{"compound": "2H-molybdenum diselenide", "system": "Te substituting for Se (Te_Se)", "method": "DD-RSH-CAM", "only stable charge state [e]": 0.00}
{"compound": "sphalerite zinc selenide", "system": "Mn substituting for Zn (Mn_Zn)", "method": "r2SCAN with HSE06 band edges", "remark": "a further charge may be stable; this method missed its lab check", "only stable charge state [e]": 0.00}
{"compound": "2H-molybdenum ditelluride", "system": "Pd interstitial (Pd_i)", "method": "HSE", "remark": "a lower state may be missing; a further charge may be stable; this method missed its lab check", "only stable charge state [e]": 0.00}
{"compound": "ordered Ga0.5Al0.5Sb", "space_group": "P-4m2", "system": "Y substituting for Ga (Y_Ga), an ordered alloy", "method": "DD-RSH-CAM", "only stable charge state [e]": 0.00}